Computed values

According to r2SCAN+rVV10, cadmium on the indium site in a sheet of GaInSeTe (1 in 9) (remark: doubtful) has an E_vac − EF of 5.21 eV. At the r²SCAN level, Bi2Ge3O9 (P63/m) (remark: doubtful: it includes the strain energy of another functional's geometry) shows a ΔHf of -1.65 eV atom⁻¹. At the r²SCAN level, a neutral interstitial oxygen atom in Mn3Rb2S4 (Ibam) (36-atom cell) (remark: not the ground state) shows a maximum atomic displacement in the host lattice of 0.306 angstrom. At the r2SCAN+SOC level, the (100) surface of LaGa3Al (I4mm) (4.5 Å film) shows an E_vac − EF of 4.35 eV.